Calculated properties

With WC, we obtain for monoclinic Sn2PbO6 (Cm) a conduction-band effective mass of 0.22 mₑ. With vdW-DF-C09, we obtain for tetragonal Sc2Hf2O5Se2 (I4/mmm) a conduction-band effective mass of 0.58 mₑ. Calculations on Sr3W2O9 (R-3m) with GGA-PBEsol yield a conduction-band effective mass of 0.72 mₑ. Calculations on monoclinic Na4H2O2BrCl (Pm) with r²SCAN yield a conduction-band effective mass of 0.41 mₑ. Calculations on tetragonal Ba2GaTaO6 (P4/mmm) with r²SCAN (remark: doubtful) yield a conduction-band effective mass of 0.45 mₑ. With SCAN+rVV10, we obtain for triclinic Al2Sn2Si2O11 (P-1) a conduction-band effective mass of 0.50 mₑ.